Calculated properties

platinum arsenide (Pt$_{3}$As) (I4/mmm) by DFT-PBEsol (remark: doubtful: it includes the strain energy of another functional's geometry) => formation energy per atom -0.03 eV/atom
cadmium(II) chloride, isolated sheet, two layers, parallel, Cl over Cd by SCAN => ionization energy 8.39 eV
PdNiTe$_{2}$Se$_{2}$ (P2), 2 + 2 superlattice by DFT-PBE => average DOS within approximately ±0.4 eV of the Fermi level 0.516 states/eV per atom
Hf$_{2}$S$_{2}$TeSe (P3m1), 2 + 2 superlattice by rev-vdW-DF2 => formation energy per atom -1.49 eV/atom
Pb4GeCSn2 (P3m1), 1 + 1 superlattice by revPBE => calculated band gap 0.00 eV
tungsten disulphide, isolated sheet by SCAN => ionization energy 5.89 eV
Ta$_{2}$NbCN$_{2}$ (Amm2) by PET-MAD-S 1.6 (machine-learned potential) => formation energy per atom -1.02 eV/atom
yttrium tantalum niobium oxide (Y$_{2}$TaNbO$_{8}$) (P-4m2), 1 + 1 superlattice by HSE06@PBE => calculated band gap 3.87 eV
scandium tantalum niobium oxide (Sc$_{2}$TaNbO$_{8}$) (Cmmm), 1 + 1 superlattice by PBE0 => calculated band gap 4.50 eV
Zr$_{4}$CN$_{3}$ (C2/m) by vdW-DF-cx => average DOS within approximately ±0.4 eV of the Fermi level 0.288 states/eV per atom
molybdenum(IV) telluride, isolated sheet, two layers, turned 180°, Te over a hollow by HSE06@PBE => calculated minimum direct energy gap 1.590 eV
La$_{2}$Pt$_{4}$AlGeSi$_{2}$ (P4mm), 1 + 1 superlattice by MACE-MPA-0 (machine-learned potential) => mean atomic volume 19.2 Å³ per atom